Computed values

1. AlMoN2(11-20) surface (P3m1), 9.0 Å thick: rev-vdW-DF2 density of states N(E) averaged over approximately EF ± 0.2 eV 0.306 states/eV per atom
2. PtNp (Cmcm): r²SCAN (remark: doubtful: the cells may be in different spin or electronic states, so their differences needn't come from the stated change) density of states N(E) averaged over approximately EF ± 0.2 eV 1.018 states/eV per atom, degree of spin polarisation around EF 46.25 %, largest local magnetic moment (spin contribution) 3.749 μB
3. MoV2Te6 (C2/m): HSEsol density of states N(E) averaged over approximately EF ± 0.2 eV 0.223 states/eV per atom
4. GaAu2Y3Mg3 (P-62m): r²SCAN (remark: doubtful) density of states N(E) averaged over approximately EF ± 0.2 eV 0.577 states/eV per atom
5. LaYAsSb (R3m): AM05 density of states N(E) averaged over approximately EF ± 0.2 eV 0.153 states/eV per atom, Fermi velocity averaged over the Fermi surface 5.706 10⁵ m/s
6. Rh4Cr, slab model of the (110) surface, ~13 Å thick ({210} of the parent cubic lattice), outermost Rh replaced by Ir: GGA-PBEsol density of states N(E) averaged over approximately EF ± 0.2 eV 1.306 states/eV per atom, degree of spin polarisation around EF 14.65 %, largest local magnetic moment (spin contribution) 1.385 μB
7. CuMgCa (P4/nmm): HSE density of states N(E) averaged over approximately EF ± 0.2 eV 0.496 states/eV per atom
8. tantalum monoboride (TaB) (Cmcm), (100) facet, 6.5 Å thick: BEEF-vdW density of states N(E) averaged over approximately EF ± 0.2 eV 0.707 states/eV per atom